Hf₂₄CrSi₁₅ in Imm2, No. 44, isolated Cr solute atom
functional: DFT-r2SCAN
remark: with the Cr on Hf
solution energy E_sol of the solute: 0.60 eV
enthalpy of solution of the dopant at saturation: 0.68 eV
volume change per dopant atom: -6.0 Å^3
vacancy–solute binding energy E_b: 0.48 eV

Zr4InGe7 in I-4m2
functional: DFT-r2SCAN
volume per atom: 18.7 Å^3/atom